Computed values

GGA-PBEsol run on boundary diffusion of Ta in hcp Ru along the (101̄3)[12̄10] symmetric tilt boundary (remark: the same calculation in r2SCAN missed its lab check) finished: ΔE_sub of Ta relative to the most stable Ta state there = 0.00 eV, energy of the Ta–vacancy complex on Ru sites above the most stable Ta configuration there = 2.13 eV